{"formula": "CaCu2As2", "sg": "Cmme", "case": "Zn substituting for Cu (5-fold site), 1 in 12", "xc": "PBEsol", "substitution energy [eV]": 0.22}
{"formula": "Zn4P2SbAs5", "sg": "Cm, monoclinic", "xc": "PET-OMAD-S (machine-learned potential)", "shear modulus (Hill average) [GPa]": 27.80, "Young's modulus (Hill average) [GPa]": 72.90, "highest zone-centre vibration of the computed cell [cm⁻¹]": 368.6, "energy of mixing from Zn2PSb3 and Zn2PAs3 in the Cmc21 structure [meV/atom]": -1.969, "Poisson's ratio (Hill average)": 0.311, "longitudinal speed of sound in a polycrystal [km/s]": 4.460}
{"formula": "Al9NbTi2", "sg": "Immm, orthorhombic", "xc": "r2SCAN+rVV10+SOC", "remark": "doubtful: it includes the strain energy of another functional's geometry", "formation energy [eV per atom]": -0.45}
{"formula": "GeF2 (germanium difluoride)", "sg": "P2_12_12_1, orthorhombic", "case": "Sn dopant on a Ge site, 25% Sn", "xc": "rVV10", "remark": "doubtful: it relaxed to a cell whose proportions differ from the given one's by over 8%", "calculated widest gap near the Fermi level [eV]": 3.854, "calculated gap between filled and empty levels [eV]": 3.854}